First-principles data

a collision-limit estimate on PBE0-D3(BJ) run on gas-phase reaction [In(NEtMe)]2 → 2 In(NEtMe) (remark: not checked against measurements) finished: log10 of an upper bound on the high-pressure rate constant in s⁻¹ at 200 °C = 7.4, log10 of an upper bound on the high-pressure rate constant in s⁻¹ at 300 °C = 9.5, log10 of an upper bound on the high-pressure rate constant in s⁻¹ at 400 °C = 11.0
a collision-limit estimate on r2SCAN-D4//PBE0-D3(BJ) run on gas-phase reaction AlH3(thf) → AlH3 + THF, thf: tetrahydrofuran (remark: not checked against measurements) finished: log10 of an upper bound on the high-pressure rate constant in s⁻¹ at 200 °C = 5.5, log10 of an upper bound on the high-pressure rate constant in s⁻¹ at 300 °C = 7.6, log10 of an upper bound on the high-pressure rate constant in s⁻¹ at 400 °C = 9.0
a collision-limit estimate on CCSD(T)//PBE0-D3(BJ) run on gas-phase reaction GaMe2(NMe2) → GaMe(NMe2) + Me (remark: not checked against measurements) finished: log10 of an upper bound on the high-pressure rate constant in s⁻¹ at 200 °C = -17.3, log10 of an upper bound on the high-pressure rate constant in s⁻¹ at 300 °C = -11.0, log10 of an upper bound on the high-pressure rate constant in s⁻¹ at 400 °C = -6.6
a collision-limit estimate on r2SCAN-D4//PBE0-D3(BJ) run on gas-phase reaction GaCl2(SMe) → GaCl2 + SMe (remark: not checked against measurements) finished: log10 of an upper bound on the high-pressure rate constant in s⁻¹ at 200 °C = -15.3, log10 of an upper bound on the high-pressure rate constant in s⁻¹ at 300 °C = -9.4, log10 of an upper bound on the high-pressure rate constant in s⁻¹ at 400 °C = -5.2